Simulation summary

## ZrPt3Al2 [P63/mmc], Ni substituting for Al, 1 in 12
LDA results
remark: doubtful: it includes the strain energy of another functional's geometry
substitution energy E_sub: 1.49 eV

## VPt3S2Se6, P substituting for S (P_{S}) (next to 3 Pt) in a sheet, substitution level 1/6
PBEsol results
substitution energy E_sub: 0.75 eV